First-principles data

We ran r2SCAN on PtRuV2 in I4/mmm and found that its net magnetic moment is 0.00 μB/atom. We ran r2SCAN on Ba2CdSe3 in Pnma and found that its net magnetic moment is 0.00 μB/atom. We ran r²SCAN+rVV10 on α″-Cd3As2 in P42/nmc and found that its net magnetic moment is 0.00 μB/atom. When ordered Hg0.125Zn1.875TaN3 in P1 is calculated with r²SCANh, the net magnetic moment is 0.00 μB/atom. When Al3Bi5Br12 in R-3c is calculated with r²SCAN+rVV10, the net magnetic moment is 0.00 μB/atom. When Al9La5 in R-3m is calculated with r2SCAN (remark: the magnetic order is undecided), the net magnetic moment is 0.05 μB/atom. When CoNi2O24P6V3 in R3 is calculated with r²SCAN+U (remark: the magnetic order is undecided), the net magnetic moment is 0.11 μB/atom. We ran r2SCAN on Pb2Te3O8 in Cmcm and found that its net magnetic moment is 0.00 μB/atom. When In5Sb3SnTe in C222_1 is calculated with r²SCAN+rVV10, the net magnetic moment is 0.00 μB/atom. We ran r2SCAN on KCu2VSe4 in Ama2 and found that its net magnetic moment is 0.00 μB/atom. When BMg2Pt6 in P4/mmm is calculated with r2SCAN, the net magnetic moment is 0.00 μB/atom. We ran r²SCANh on Ag8Ga7O16Y in P1 and found that its net magnetic moment is 0.00 μB/atom.